Calculations on an O atom (bonded to 2 In, 1 Ga and 1 Zn at 1.86 to 2.34 Å) in amorphous InGaZnO4 (defect-free, quenched sample 6) with r2SCAN (remark: such values missed their lab check; a learned potential made the glass) yield a C_Q(¹⁷O) of -3.56 MHz and a ηQ of 0.74.